DFT results

[r2SCAN+rVV10 on r2SCAN geometries] added Mo atom in a-Nb2O5, charge state +5, E_F at midgap, averaged over the lowest-energy site of each cell (remark: not checked against measurements; a learned potential made the glass): solution energy referenced to bulk Mo = -4.88 eV, solution energy relative to an isolated Mo atom = -10.87 eV
[LAK on r2SCAN geometries] amorphous-phase InGaZnO4, O atom (bonded to 1 In, 1 Ga and 1 Zn; 3.10 Å from the defect) at interstitial H (charge -1; as H on metal; nearest metals In at 1.8 Å, In at 1.9 Å, Ga at 3.1 Å, Ga at 3.2 Å and Zn at 3.4 Å) (remark: such values missed their lab check; a learned potential made the glass; usually not the lowest form at this charge; includes a lasting rearrangement of the glass; the sign means little, as η is near 1): electric quadrupole coupling constant C_Q of the O-17 nucleus = 4.79 MHz
[rev-vdW-DF2] CCHCHC(C)C_ads on ruthenium (10-15): shortest interfacial C–Ru bond, adsorbate C to surface Ru = 1.95 Å, longest C–C bond in the adsorbed species = 1.49 Å, internal C-H bond length of the adsorbate = 1.10 Å
[DFT (r2SCAN)] an N dangling bond (backed by three Ga) with added H near the interface of Al2O3 on Al0.25Ga0.75N(0001), 1.2 Å into the Al0.25Ga0.75N from interface 2, the N face, (000-1), of Al0.25Ga0.75N against Al2O3 (remark: one site in one model; this method missed its lab check): relaxed N-H bond length, charge 0 = 1.022 Å, harmonic N-H stretch wavenumber, charge state 0 = 3418 cm⁻¹, anharmonic N–H stretching frequency, charge state 0 = 3270 cm⁻¹, harmonic N–²H stretching frequency, charge state 0 = 2498 cm⁻¹, anharmonic N-D stretch wavenumber at charge state 0 = 2418 cm⁻¹
[rev-vdW-DF2//r2SCAN+rVV10] a-SiO2 slab with 4.1 surface OH per nm², reaction O-H* + MoF6 → O-MoF5* + HF at a full inhibitor layer of bis(dimethylamino)dimethylsilane (bound by SiMe2(NMe2)2 + H* → SiC4H12N* + C2H7N; 2.1 per nm²), A = 1.45 nm² per cell (remark: not checked against measurements; one patch of a glass that a learned potential made; the slab has a lower form): saddle-point energy relative to the isolated reactants = 0.84 eV, activation barrier relative to the adsorbed state = 1.44 eV, ΔE_rxn (separated reactants → adsorbed products) = 0.71 eV, overall reaction energy, separated reactants to separated products = 0.32 eV
[r2SCAN ΔSCF on r2SCAN+rVV10 geometries] pristine Mo(110), Hf atom (bonded to 10 C and 2 Cl, and to 2 Mo of the surface) of intact adsorbed HfCp2Cl2, at a coverage of 0.89/nm² (remark: its lab check passed, but had no case like this; its calibration, in a metal, may not carry over; at best metastable, as a reacted form is lower; less sure for a transition metal in a compound): binding energy E_b of the hafnium 4f7/2 level with respect to the Fermi energy after calibration to one experimental line = 16.36 eV
[DFT (r2SCAN)] O vacancy with added F near the amorphous Al2O3/amorphous InGaZnO4 interface, 2.5 Å deep in a-InGaZnO4, measured from interface 2 (remark: one site in one model; a nearby site is lower; a lower state of another sort isn't counted; a lower structure may be missing; not checked against measurements): defect passivation energy, F2 molecule reference, mid-gap Fermi level of amorphous InGaZnO4 (negative = energy released) = -3.79 eV, reaction energy for passivating the defect with HF and liberating 1/2 H2, Fermi level at the middle of the amorphous InGaZnO4 band gap (exothermic negative) = -0.97 eV
[ωB97X-D3(BJ)] gaseous CuO⁺, triplet, cation of: copper monoxide: r(Cu-O) = 1.820 Å
[ωB97M-V/SMD//B3LYP-D4 with no outer waters] aqueous conversion of [MoO(O2)2(OH)]⁻ (roughly pentagonal pyramidal, singlet, ligand bound by 4 O) to [MoO(O2)2(OH)(H2O)]⁻ (pentagonal bipyramidal, singlet, ligand bound by 4 O), balanced by liquid water; ligand, in any protonation state: peroxide (remark: not checked against measurements): ΔG°(25 °C) = 5.7 kJ mol⁻¹
[DFT (r2SCAN)] Cu2O in Pn-3m, cubic, Mo_{Cu} (remark: this charge state isn't settled): net atomic charge of Mo from Bader analysis, defect charge state +2 = 1.21 e
[HISS] H at an interstitial site in amorphous In-Ga-Zn oxide (In:Ga:Zn = 2:1:3 at. ratio), sample #5 (162 atoms), Fermi level at the CBM, relative to ½H2 (remark: a learned potential made the glass; not checked against measurements): ΔE_f of the most stable configuration among the sites, q = +1 = -1.10 eV, ΔE_f(q = -1) at the lowest-energy site, with q = -1 limited to the hydride = 0.12 eV, formation energy E_f at the most favorable site for OH with two neighboring trapped electrons at charge -1 = 0.27 eV
[PBEsol on HSE06 geometries] rutile TiO2, V_{O}, charge 0, spin 1, about C1 symmetry, nucleus: Ti with 6 O at 2.00 to 2.03 Å, with the most spin (remark: hardly checked against measurements for such a metal; much of the isotropic part may be the PAW potential's error; the orbital term is left out, and may be large): isotropic HFCC of titanium-47 = 5.89 MHz
[ωB97M-V/SMD//B3LYP-D4] third TS of the aqueous GeCl3-OGeH3 + H3PO4 reaction (Ge-O bond-breaking pathway, cluster model of GeO2), 3 further explicit waters, etchant at 1 mol/L, associative path; at this point: Ge-O breaks: WBI of the Ge–O bond to the leaving group = 0.11, IAO-derived charge of the germanium center = 1.25 e, q_IAO(leaving O) = -0.81 e
[r2SCAN-D4//ωB97X-D3(BJ)] gas-phase dissociation Nb(OEt)3 → Nb(OEt)2 + OEt (remark: not checked against measurements; a structure keeps a stray imaginary mode): bond dissociation energy D_0 = 3.80 eV
[LAK ΔSCF on r2SCAN geometries] amorphous indium gallium zinc oxide with an atomic ratio of In:Ga:Zn = 1:2:1, O atom (of a hydroxyl; neighbours Ga at 1.81 Å (which has 4 O), In at 2.09 Å (5 O); H at 1.025 Å; 1.02 Å from the defect) at an O vacancy holding two H (charge +2; as one H on metal and a hydroxyl; the missing O was bonded to 1 Ga and 3 Zn; nearest metals Zn at 1.8 Å, Zn at 1.9 Å, Zn at 2.1 Å, Ga at 2.4 Å and In at 3.4 Å) (remark: a learned potential made the glass; without the cell's charged background, about 0.2 eV higher per unit of positive charge): O 1s BE shift vs. mean O BE of the defect-free film = 1.31 eV
[HSE06 (partly with r2SCAN force constants) + T-matrix and Boltzmann transport] GaSb, Ge_{Sb}, charge -1, defect conc. 1E20 cm-3, w/o free-carrier scattering (remark: the same calculation in r2SCAN missed its lab check on dopants that give free carriers; the defect's scattering is probably a little low): lattice thermal conductivity (T = 300 K, boundary mean free path Λ_b = 20 nm) = 4.45 W m-1 K-1, lattice thermal conductivity (T = 300 K, boundary mean free path Λ_b = 100 nm) = 10.3 W m-1 K-1, lattice thermal conductivity (T = 300 K, boundary mean free path Λ_b = 1000 nm) = 22.0 W m-1 K-1